First-principles data

Calculations on antipolar orthorhombic (Pbca) Hf0.5Zr0.5O2 with Ga on 6.25% of the cation sites and Ta on 6.25% of the cation sites (stress-free, one quasi-random Hf14Zr14Ga2Ta2O64 cell) with r2SCAN+rVV10 (remark: not checked against measurements) yield a theoretical band gap (counting any defect levels) of 4.2 eV.

With HSE06 on r2SCAN+rVV10 geometries, we obtain for boron-doped Ga0.75Sc0.25N, rocksalt phase, doping level 4.17% of cation sites (fully relaxed Ga34Sc12B2N48 supercell, one special quasi-random structure) (remark: this method missed its lab check) a theoretical band gap (counting any defect levels) of 2.9 eV.